DFT results

Calculations on Ge3Sn [P21/m] (+0.8% biaxial strain in the (001) plane) with GFN1-xTB (tight binding) yield a strain energy per atom of 1.041 meV atom⁻¹ and a mean biaxial stress (tension positive) of 0.800 GPa.